First-principles data

At the r2SCAN level, LiPdF6 [R-3] shows a width of hyperbolic range of 0.00 eV and a mean interband ε2 from 800 to 2500 nm of 0.93.